Calculated properties

Task: estimate the GGA-PBEsol result for Bi2FeAlO6 (space group R3) (remark: not the ground state; doubtful: two programs disagree under PBEsol).
Answer: electron effective mass m* 5.31 m0

Task: estimate the LAK result for ordered Sn0.125Si0.875C (space group Cm) (+3% [001]/[010] shear strain).
Answer: electron effective mass m* 0.37 m0

Q: What does GGA-PBE give for ordered Hf0.5Ti0.5O2 (space group P21/c) (+4.5% [001]/[010] shear strain)?
A: The electron effective mass m* is 1.06 m0.

Q: What does GGA-PBE give for hafnium oxide (space group P42/nmc)?
A: The electron effective mass m* is 0.82 m0.

Q: What does GGA-PBE give for LuAlO3 (space group R32)?
A: The electron effective mass m* is 0.39 m0.

Task: estimate the GGA-PBE result for KSbSe2 (space group P2/c) (+4.5% [001] uniaxial strain, lateral dimensions fixed).
Answer: electron effective mass m* 0.42 m0

Task: estimate the r2SCAN+D3(BJ)-ATM result for ordered Ge1.5Si1.5N4 (space group Cc) ((100)-plane biaxial strain: +1%).
Answer: electron effective mass m* 0.36 m0

Task: estimate the rSCAN result for TiSi2O6 (space group C222) (remark: doubtful).
Answer: electron effective mass m* 3.66 m0

Task: estimate the GGA-PBE result for Li2BiAsF12 (space group P-1) (uniaxial [001] strain of -0.5%).
Answer: electron effective mass m* 2.02 m0

Task: estimate the GGA-PBEsol result for ScAlN2 (space group P4/mmm) (+1.5% shear strain between [100] and [001]).
Answer: electron effective mass m* 0.20 m0

Q: What does DFT-LDA give for LuAgZnP2 (space group P3m1) (remark: doubtful: the gap is so narrow that the bands may be inverted)?
A: The electron effective mass m* is 0.34 m0.

Task: estimate the optB88-vdW result for ordered HfS1.75Se0.25 (space group R3m).
Answer: electron effective mass m* 0.28 m0